First-principles data

VCrFe (P4/nmm) was studied in PBEsol+DMFT, where its largest long-lived d-shell local moment in the paramagnetic state equals 0.888 μ_B, its maximum instantaneous local moment of a d shell equals 1.928 μ_B and its m*/m$_{band}$ equals 2.149.
Mg$_{3}$CuTi$_{4}$N$_{8}$ (P1) was studied in PBEsol+DMFT, where its largest long-lived d-shell local moment in the paramagnetic state equals 0.029 μ_B, its maximum instantaneous local moment of a d shell equals 0.447 μ_B and its m*/m$_{band}$ equals 1.006.
Within PBEsol+DMFT, Hf$_{2}$ZrNbS$_{8}$ (P3m1) is found to have a largest long-lived d-shell local moment in the paramagnetic state of 0.262 μ_B, a maximum instantaneous local moment of a d shell of 1.690 μ_B and a m*/m$_{band}$ of 1.191.
Within PBEsol+DMFT, Fe$_{5}$B$_{2}$ (Cmmm) is found to have a largest long-lived d-shell local moment in the paramagnetic state of 1.779 μ_B and a maximum instantaneous local moment of a d shell of 2.343 μ_B.
CrNi6Si (P4/mmm) was studied in PBEsol+DMFT, where its largest long-lived d-shell local moment in the paramagnetic state equals 2.222 μ_B and its maximum instantaneous local moment of a d shell equals 2.864 μ_B.
Within PBEsol+DMFT, Sc$_{3}$Ag$_{3}$VS$_{8}$ (R$\bar{3}$m) (in the Sc$_{3}$Ag$_{3}$VSe$_{8}$ lattice) is found to have a largest long-lived d-shell local moment in the paramagnetic state of 1.235 μ_B, a maximum instantaneous local moment of a d shell of 1.924 μ_B and a m*/m$_{band}$ of 2.209.
Mn$_{2}$PtPdNi$_{2}$ (P4/mmm) (at p = 4 GPa) was studied in PBEsol+DMFT, where its largest long-lived d-shell local moment in the paramagnetic state equals 3.651 μ_B and its maximum instantaneous local moment of a d shell equals 3.785 μ_B.
Cr$_{3}$GaN (Cmcm) was studied in PBEsol+DMFT, where its largest long-lived d-shell local moment in the paramagnetic state equals 0.686 μ_B, its maximum instantaneous local moment of a d shell equals 2.139 μ_B and its m*/m$_{band}$ equals 1.720.
Within PBEsol+DMFT, CaMgCo$_{4}$ (F$\bar{4}$3m) (uniaxial strain ε = +0.75% along [001]) is found to have a largest long-lived d-shell local moment in the paramagnetic state of 0.704 μ_B, a maximum instantaneous local moment of a d shell of 1.519 μ_B and a m*/m$_{band}$ of 2.425.
Within PBEsol+DMFT, Mn2IrRu2PtAl2 (P-4m2) is found to have a largest long-lived d-shell local moment in the paramagnetic state of 3.516 μ_B and a maximum instantaneous local moment of a d shell of 3.699 μ_B.
Ta$_{3}$Co (Cmcm) was studied in PBEsol+DMFT, where its largest long-lived d-shell local moment in the paramagnetic state equals 0.281 μ_B, its maximum instantaneous local moment of a d shell equals 1.513 μ_B and its m*/m$_{band}$ equals 1.191.
Within PBEsol+DMFT, Rb$_{2}$AgRuF$_{6}$ (Fm$\bar{3}$m) is found to have a largest long-lived d-shell local moment in the paramagnetic state of 0.967 μ_B and a maximum instantaneous local moment of a d shell of 1.242 μ_B.
Within PBEsol+DMFT, CuMoFe$_{2}$Pt$_{4}$ (P4/mmm) (-0.75% isotropic strain within the (001) plane) is found to have a largest long-lived d-shell local moment in the paramagnetic state of 2.555 μ_B and a maximum instantaneous local moment of a d shell of 2.791 μ_B.
ZrFeSb (P6$_{3}$mc) was studied in PBEsol+DMFT, where its largest long-lived d-shell local moment in the paramagnetic state equals 0.887 μ_B, its maximum instantaneous local moment of a d shell equals 1.881 μ_B and its m*/m$_{band}$ equals 1.943.
CoMn2TaO6 (P1) was studied in PBEsol+DMFT, where its largest long-lived d-shell local moment in the paramagnetic state equals 4.742 μ_B and its maximum instantaneous local moment of a d shell equals 4.769 μ_B.
Within PBEsol+DMFT, Cr$_{3}$Ru$_{5}$ (Cmmm) (in the Cr$_{3}$Ni$_{5}$ lattice) is found to have a largest long-lived d-shell local moment in the paramagnetic state of 0.266 μ_B, a maximum instantaneous local moment of a d shell of 1.932 μ_B and a m*/m$_{band}$ of 1.220.
Within PBEsol+DMFT, Fe$_{13}$Ge$_{3}$ (Pm$\bar{3}$m) is found to have a largest long-lived d-shell local moment in the paramagnetic state of 2.312 μ_B and a maximum instantaneous local moment of a d shell of 2.574 μ_B.
Within PBEsol+DMFT, Ta2Ir5Mn (Amm2) is found to have a largest long-lived d-shell local moment in the paramagnetic state of 2.795 μ_B and a maximum instantaneous local moment of a d shell of 3.152 μ_B.
CrWN2 (Cm) (-2.25% biaxial strain in the (001) plane, other dimensions held) was studied in PBEsol+DMFT, where its largest long-lived d-shell local moment in the paramagnetic state equals 1.701 μ_B, its maximum instantaneous local moment of a d shell equals 2.401 μ_B and its m*/m$_{band}$ equals 3.594.
Within PBEsol+DMFT, Ni$_{3}$Ga (Fm$\bar{3}$m) is found to have a largest long-lived d-shell local moment in the paramagnetic state of 0.211 μ_B, a maximum instantaneous local moment of a d shell of 1.019 μ_B and a m*/m$_{band}$ of 1.622.
Within PBEsol+DMFT, VHfTaS6 (R3) (on the lattice of VHfTaSe6) is found to have a largest long-lived d-shell local moment in the paramagnetic state of 1.935 μ_B and a maximum instantaneous local moment of a d shell of 2.337 μ_B.
Within PBEsol+DMFT, BaCr$_{2}$O$_{5}$ (Pmmn) (uniaxial strain ε = +3% along [001]) is found to have a largest long-lived d-shell local moment in the paramagnetic state of 1.920 μ_B and a maximum instantaneous local moment of a d shell of 2.287 μ_B.
Within PBEsol+DMFT, LaMnSiN (P4/nmm) is found to have a largest long-lived d-shell local moment in the paramagnetic state of 1.590 μ_B and a maximum instantaneous local moment of a d shell of 2.415 μ_B.
HfFe$_{5}$ (F$\bar{4}$3m) (+1% isotropic strain within the (001) plane) was studied in PBEsol+DMFT, where its largest long-lived d-shell local moment in the paramagnetic state equals 2.352 μ_B and its maximum instantaneous local moment of a d shell equals 2.663 μ_B.